Computed values

* Al<sub>3</sub>AgNiCo (space group I4/mmm, #139), I4/mmm ordering, 80% unlike pairs: HSE06 (remark: doubtful: it includes the strain energy of another functional's geometry) energy per atom referenced to the I4/mmm-ordered phase with 100% unlike pairs -9.640 meV atom⁻¹
* Pd<sub>2</sub>Ti<sub>2</sub>ZrHf (space group I4/mmm, #139), I4/mmm ordering, 80% unlike pairs: SevenNet-0 (machine-learned potential) energy per atom referenced to the I4/mmm-ordered phase with 100% unlike pairs -0.457 meV atom⁻¹